Q: What does optB88-vdW//rev-vdW-DF2 give for O loss from adsorbed MoO₂(NH) to give MoO(NH)* and O* on β-Mo₂N(001) with Mo/N termination (remark: the same calculation in rev-vdW-DF2 missed its lab check; the saddle has no imaginary mode on a rigid slab)?
A: The energy barrier for the surface reaction from the adsorbed initial state is 0.91 eV.

Q: What does RPBE-D3//r2SCAN+rVV10 give for hexafluorobutadiene adsorbed on β-Si3N4(0001) with 6.0 NH2 and 6.0 NH per nm² (molecular adsorbate, areal density 0.67 nm⁻²) (remark: not checked against measurements)?
A: The adsorption energy, negative when adsorption is favourable is -0.33 eV.

Task: estimate the HSE06 on r2SCAN geometries result for an O atom (bonded to 2 Ga and 1 Zn; 3.28 Å from the defect) at interstitial H (charge +1; as a hydroxyl; nearest metals Ga at 2.4 Å, Ga at 2.4 Å, Ga at 2.9 Å, Ga at 3.1 Å and Ga at 3.7 Å) in amorphous GaZnO_x (Ga/Zn = 1/1) (remark: such values missed their lab check; a learned potential made the glass).
Answer: ¹⁷O NMR quadrupolar coupling parameter C_Q 5.54 MHz

Q: What does r2SCAN molecular dynamics give for one impact of a neutral 25 eV Cl atom on clean W(110) (launched straight down at a 0 K slab, toward a spot 0.1 Å from the highest W atom, on a line 0.10 Å from a top W and 1.48 Å from another W 2.1 Å below the top) (remark: one trajectory, not a mean)?
A: The maximum depth reached by the incident Cl (zero at the highest slab atom, positive into the slab) is -1.39 Å, the minimum projectile–W separation during the impact is 1.42 Å and the largest recoil energy imparted to any one tungsten atom of the target is 12.00 eV.

Task: estimate the HSE06 on r2SCAN geometries result for an O atom (neighbours Ga at 1.89 Å (which has 4 O), In at 2.12 Å (6 O), Zn at 2.17 Å (4 O), In at 2.19 Å (5 O); 2.78 Å from the defect) at an O vacancy (charge 0; the missing O was bonded to 1 In, 1 Ga and 2 Zn; nearest metals In at 1.7 Å, Zn at 1.9 Å, Zn at 2.1 Å, Ga at 2.6 Å and In at 3.3 Å) in non-crystalline InGaZnO₄ (remark: such values missed their lab check; a learned potential made the glass).
Answer: ¹⁷O NMR quadrupolar coupling parameter C_Q -2.87 MHz and η (EFG) 0.22

Q: What does rev-vdW-DF2//r2SCAN+rVV10 give for the reaction MoOF5* + H2 → MoHF5(OH)* on a-HfO₂ (6.7 OH nm⁻²) with coadsorbed MoF₅* + F* from MoF₆ (one surface O abstracted by Mo in the relaxed structure) (surface cell area 1.19 nm²) (remark: not checked against measurements; one patch of a glass that a learned potential made; the precursor's own reaction is doubtful)?
A: The energy barrier with respect to the adsorbed state is 2.03 eV, the transition-state energy relative to the separated reactants is 1.97 eV and the ΔE, separated reactants → adsorbed products is 1.07 eV.

Task: estimate the scalar-relativistic r2SCAN result for a neutral Li atom interacting with a neutral O atom in vacuum (different orbitals for different spins, lowest state found).
Answer: difference between the numbers of majority- and minority-spin electrons at 1.2 Å 1 and difference between the numbers of majority- and minority-spin electrons at 1.3 Å 1

Q: What does LAK give for Cl on O's site in a stack of amorphous HfO2 between Pt(111) electrodes (2.1 Å from the electrode's outer plane at interface 1, at a site bonded to 2 Hf + 1 Pt, 9.9×10¹³ per cm²) (remark: one site in one model; includes another atom's leaving its site; run without spin)?
A: The ΔN_Bader of the electrode due to the defect (positive for electrons gained) is 0.43 and the atoms-in-molecules (AIM) net charge on the chlorine atom is -0.60 e.

Q: What does HSE06 on r2SCAN geometries give for an In atom (bonded to 6 O; 2.74 Å from the defect) at interstitial H (charge -1; as a hydroxyl; nearest metals In at 2.6 Å, Zn at 2.7 Å, In at 2.7 Å, In at 2.7 Å and In at 2.8 Å) in amorphous phase of In-Ga-Zn-O with 2:1:2 cation stoichiometry (remark: such values missed their lab check, which had only other elements; a learned potential made the glass; it may ionize in a larger cell; metals trap two of the electrons, and in HSE06 such forms are almost never as stable as charge +1; includes a lasting rearrangement of the glass)?
A: The quadrupole coupling constant C_Q of ¹¹⁵In is -202 MHz.

Q: What does rev-vdW-DF2 on r2SCAN+rVV10 geometries give for one Ti atom on free-standing monolayer 1T-PtS2 with two S vacancies, one in each face and as close as they can be (remark: the same calculation in r2SCAN+rVV10 missed its lab check; may not be converged; the empty opening is metastable)?
A: The transition-state energy relative to the isolated atom, for passage through the sheet is -5.99 eV.

Q: What does RPBE-D3(0) on r2SCAN+rVV10 geometries give for one HF molecule on free-standing monolayer h-BN with a four-atom hole (one N and its three neighbours) whose 6 rim atoms are replaced by O (remark: r2SCAN+rVV10 missed its lab check on the few such cases measured; partly strain, at r2SCAN+rVV10's lattice constant)?
A: The saddle-point energy for passage through the sheet, referenced to the gas phase is 0.395 eV and the permeation barrier height E(TS) − E(physisorbed) is 0.79 eV.

Q: What does PBEsol (partly with r2SCAN force constants) + T-matrix and Boltzmann transport give for Ce on C's site in C in Fd-3m (charge +2, no free-carrier scattering, 1e20 defects/cm³, 300 K, relaxation-time approximation) (remark: the same calculation in r2SCAN missed its lab check on dopants that give free carriers; from a small supercell, whose images affect the defect strongly)?
A: The phonon frequency at 50% cumulative lattice thermal conductivity is 12 THz and the phonon MFP at 50% thermal conductivity accumulation is 110 nm.

Q: What does transition-state theory on RPBE//r2SCAN+rVV10 give for the etch step Cl2(g) → Cl (held as an anion, near the surface but with no covalent bond to it) + Cl (on the site's own Si and its neighbour Si), with the surface's Si-Si parted (the first reaction of Cl2 near the Si-Si back bond of (*Si)2(*SiCl)SiCl) on silicon (100)-(2×1) with a single chlorine on each dimer atom (1.18 nm² supercell) (remark: r2SCAN+rVV10 missed its lab check on barriers; another bond may react more easily)?
A: The base-10 logarithm of the forward rate per unoccupied site in s⁻¹, from the gas at 1 Torr, 25 °C is -20.2, the base-10 logarithm of the forward rate per unoccupied site in s⁻¹, from the gas at 1 Torr, 250 °C is -10.5 and the base-10 logarithm of the forward rate per unoccupied site in s⁻¹, from the gas at 1 Torr, 600 °C is -5.2.

Q: What does r2SCAN+rVV10//rev-vdW-DF2 give for the elementary step CCN* + * → CN* + C* on Ru(0001) (remark: not checked against measurements)?
A: The reaction energy for separately adsorbed reactants and products is -0.97 eV.

Q: What does LAK on r2SCAN geometries give for an In atom (bonded to 6 O; 3.85 Å from the defect) at an O vacancy holding two H (charge 0; as two H on metals; the missing O was bonded to 3 In; nearest metals In at 2.1 Å, In at 2.1 Å, In at 2.1 Å, Ga at 3.2 Å and Zn at 3.7 Å) in amorphous In-Ga-Zn oxide (In:Ga:Zn = 1:2:1) (remark: such values missed their lab check, which had only other elements; a learned potential made the glass)?
A: The quadrupole coupling constant C_Q of ¹¹⁵In is -398 MHz.

Q: What does rev-vdW-DF2 give for the reaction H2O* + O* → 2 OH* on Co/Si-terminated CoSi(100)?
A: The length of the breaking O-H bond in the transition state is 1.36 Å, the dTS(H-O), forming bond is 1.13 Å, the absolute value of the transition-state imaginary frequency, frozen slab is 435 cm^-1, the net atomic Bader charges summed over the adsorbate in the transition state is -1.33 e and the ZPE(TS) − ZPE(reactant state) is -0.10 eV.

Q: What does PBE0-D3(BJ)//ωB97X-D3(BJ) give for the electron-induced dipolar dissociation of gaseous GeHF₂Cl into Cl⁻ and GeHF₂⁺ (remark: not checked against measurements)?
A: The thermodynamic threshold (T = 0 K) is 9.56 eV.

Q: What does HSE06-D3//r2SCAN+rVV10 give for Hf(NMe2)4 adsorbed on fluorinated rutile TiO2(110), with 5.2 terminal F and 5.2 bridging F per nm² (molecular adsorbate, areal density 0.87 nm⁻²) (remark: not checked against measurements; the program warned about an electronic state; the gap nearly closes, so it's sensitive to the cell and method; depends on the slab's thickness; the surface is metastable, as it has a lower form; at best metastable, as a reacted form is lower in r2SCAN+rVV10)?
A: The adsorption energy, negative when adsorption is favourable is -2.17 eV.

Q: What does r2SCAN-D4//ωB97X-D3(BJ) give for the gas-phase dissociation InMe2(dmp) → InMe(dmp) + CH3 (dmp: 3-dimethylaminopropyl) (remark: not checked against measurements)?
A: The BDE at 0 K is 2.51 eV.

Q: What does ωB97M-V/C-PCM//B3LYP-D4 give for the aqueous cleavage of the Al-O bond of Al(OH)2(H2O)-OSi(OH)3 (a cluster model of a silicate of Al) by HF2⁻ with NH4⁺ (3 further explicit waters, etchant at 1 mol/L, its parts already together, a path on which the metal first binds the new group) (remark: this method missed its lab check; includes the metal's uptake of water; the metal may hold too few waters; forms with a further bridge, which can be much lower, were left out)?
A: The relative Gibbs energy of IM3 (bond unbroken, new non-aqua ligand on the metal center, separated reactants = 0, 25 °C) is -57.0 kJ mol⁻¹ and the relative free energy of the product complex (PC) at 25 °C, with the sum of the isolated reactants set to zero is -66.8 kJ mol⁻¹.

Task: estimate the r2SCAN result for a Ga atom (neighbours O at 1.83, 1.85, 1.88 and 1.90 Å; nearest metal Ga at 3.05 Å; 4.72 Å from the defect) at an O vacancy (charge +1; the missing O was bonded to 3 Ga; nearest metals Ga at 1.7 Å, Ga at 1.9 Å, Ga at 2.3 Å, In at 3.5 Å and Ga at 3.7 Å) in amorphous InGaO_x (In/Ga = 1/5) (remark: a learned potential made the glass; this form is never the stable one in HSE06).
Answer: s-orbital spin population in the atom's PAW sphere 0.002 electrons, p-orbital spin population in the atom's PAW sphere 0.003 electrons and net spin of d character in the atom's projector augmented-wave sphere 0.001 electrons

Q: What does HSE06 ΔSCF give for an O atom (bonded to 1 Si at 1.60 Å and 1 Zr at 2.01 Å with an angle of 147°; 1.3 Å into the amorphous SiO2 from the interface) in a stack of ZrO₂ (monoclinic, (001) orientation) on SiO₂ (amorphous) (remark: atoms' shifts narrowly missed their lab check; one small model of the interface; includes this model's interface dipole)?
A: The shift in the oxygen 1s binding energy from its average in the interior of the monoclinic ZrO₂ is 0.08 eV.

Task: estimate the PBE0-D3(BJ) on r2SCAN+rVV10 geometries result for the reaction Si-F + HCl → Si-Cl + HF of one molecule with one Si-F bond in fluorosilicate glass (SiOF) with 7 atomic percent fluorine (model composition Si₃₆F₈O₆₈) (one 1.58 Å bond chosen for a low-energy saddle point, first shell of the attacked Si: F at 1.58 Å and O at 1.61, 1.61 and 1.61 Å, first shell of the leaving F: 1 Si) (remark: not checked against measurements; the glass is a bond-switching model).
Answer: reactant complex energy with respect to the isolated molecule and the empty glass -0.35 eV

Task: estimate the rev-vdW-DF2 result for L12 scandium trialuminide.
Answer: maximum phonon frequency without LO-TO splitting 332 cm^-1, zero-point energy 0.044 eV atom⁻¹ and vibrational entropy S_vib(298 K), per mol f.u. 96.1 J/(mol K)

Task: estimate the harmonic transition-state theory on optB88-vdW//rev-vdW-DF2 result for the dissociation of adsorbed CF₂O into adsorbed CFO and F on Ir(111) (remark: the same calculation in rev-vdW-DF2 missed its lab check on barriers).
Answer: log10 of the forward rate constant in s⁻¹ at 200 °C 12.0, log10 of the forward rate constant in s⁻¹ at 300 °C 12.1, log10 of the forward rate constant in s⁻¹ at 400 °C 12.2, log₁₀(k_−1/s⁻¹), reverse step, per site with θ = 1 for each reacting adsorbate, T = 300 °C 5.8 and log10 of the reaction probability per incident gas molecule at 300 °C -1.3

Q: What does PBEsol give for wurtzite Al₀.₆₇Sc₀.₃₃N with Mg on 6.25% of the cation sites and compensating vacancies on 2.08% of the N sites (relaxed lattice parameters and positions (zero stress), one Al₂₉Sc₁₆Mg₃N₄₇ SQS, no configurational averaging)?
A: The low-frequency dielectric constant for E ⊥ c, clamped cell is 10.21 and the clamped static relative permittivity along the c axis is 14.56.

Q: What does LAK on r2SCAN geometries give for an O atom (bonded to 2 Ga and 1 Zn at 1.81 to 1.97 Å) in amorphous GaZnO_x (Ga/Zn = 5/1) (no defects, quench #2) (remark: such values missed their lab check; a learned potential made the glass)?
A: The ¹⁷O NMR quadrupolar coupling parameter C_Q is 4.74 MHz.

Task: estimate the rev-vdW-DF2 result for the CoH(PF₃)₃ adsorbate on Co(0001) (remark: some starts fell apart, so it may be short-lived).
Answer: shortest Co-Co bond length at the adsorbate/surface interface 2.50 Å, d_min(H–Co), adsorbate H to surface Co 1.77 Å, longest intra-adsorbate Co-P bond length 2.08 Å, longest intra-adsorbate F-P bond length 1.60 Å and d_Co–H of the adsorbed species 1.72 Å

Q: What does scalar-relativistic Hartree-Fock give for a neutral Ti atom interacting with a neutral Tl atom in vacuum (lowest-lying state found, central collision (b = 0), energy in the centre-of-mass frame) (remark: not checked against measurements; lacks spin-orbit coupling, which matters here)?
A: The closest-approach distance at 1 eV is 2.386 Å, the closest-approach distance at 3 eV is 2.118 Å, the closest-approach distance at 10 eV is 1.801 Å, the closest-approach distance at 30 eV is 1.488 Å and the closest-approach distance at 100 eV is 1.155 Å.

Task: estimate the HSE06 + transition-state theory with a kT/h prefactor result for an As3≡Ga• dangling bond near the HfO₂/GaAs(110) interface (1.0 Å into the GaAs from interface 1, the upper (110) face of GaAs against HfO2, total charge 0, reaction: Ga• + H2 → Ga-H + H) (remark: one path at one site in one model; the H2 is bound to the site; the released atom ends up bonded, not free; an end point may not be fully relaxed; not checked against measurements).
Answer: order of magnitude, log10(k/s⁻¹), of the forward rate with zero-point vibrational energy correction at 125 °C 5.0 and order of magnitude, log10(k/s⁻¹), of the forward rate with zero-point vibrational energy correction at 400 °C 8.4

Q: What does RPBE//rev-vdW-DF2 give for the dissociation of adsorbed NH₂NH into adsorbed NH₂N and H on Cu(111) (remark: not checked against measurements)?
A: The reaction energy for separately adsorbed reactants and products is 0.52 eV.

Q: What does r2SCAN give for rhodium (Rh) in Fm3̄m (uniaxial strain εzz, z ⊥ (100), εxx = εyy = εxy = 0) (remark: not checked against measurements; run without spin, though a magnetic state lies lower at the highest stress; in r2SCAN an instability sets in before the peak)?
A: The ideal strength under uniaxial strain (first maximum of the true stress) is 42.4 GPa, the engineering strain corresponding to the ideal tensile strength is 24 % and the ideal strength divided by the uniaxial-strain modulus is 0.094.